Computed values

- unsupported (010) nanosheet comprising 6 cationic layers of orthorhombic Pca21-Hf0.5Zr0.5O2, c-axis polarization, alternating hafnium and zirconium planes, H2O uptake of 1 per 27 Å² per side: one-shot HSE06 on r2SCAN+rVV10 orbitals and geometries (remark: this method missed its lab check; sensitive to the arrangement of H; the k-mesh can miss a band edge) ionisation potential from the bulk valence band maximum averaged over the two faces 7.62 eV
- a free-standing (110) film of 6 cation layers cut from tetragonal (P42/nmc) ZrO2, indexed on a 3.6 × 3.6 × 5.2 Å cell, with 1 NH3 taken up on each face per 26 Å² cell: one-shot HSE06 on r2SCAN+rVV10 orbitals and geometries (remark: not checked against measurements; it may have no barrier to the lower form; sensitive to the arrangement of H; only metastable; the k-mesh can miss a band edge) ionization energy (IE) on the side with the higher vacuum energy 6.95 eV, ionization energy of the surface with the lower vacuum level 6.90 eV, EEA on the high-vacuum-level side of the film 1.61 eV, EEA on the low-vacuum-level side of the slab 1.57 eV, calculated band gap (counting any surface states) 5.34 eV
- a free-standing (100) film of 6 cation layers cut from antipolar orthorhombic (Pbca) HfO2, indexed on a 10.0 × 5.2 × 5.0 Å cell, with 2 × (O added as a peroxide) on each face per 26 Å² cell: one-shot HSE06 on r2SCAN+rVV10 orbitals and geometries (remark: not checked against measurements; the k-mesh can miss a band edge) ionization energy (IE) on the side with the higher vacuum energy 8.82 eV, ionization energy of the surface with the lower vacuum level 7.49 eV, EEA on the high-vacuum-level side of the film 4.42 eV, EEA on the low-vacuum-level side of the slab 3.09 eV, calculated band gap (counting any surface states) 4.40 eV